Bi2GaInBa2 [Pm, #6] by LAK (remark: doubtful: it includes the strain energy of another functional's geometry) -> mixing enthalpy with respect to P3m1 BaGaBi and P3m1 BaInBi 7.314 meV atom⁻¹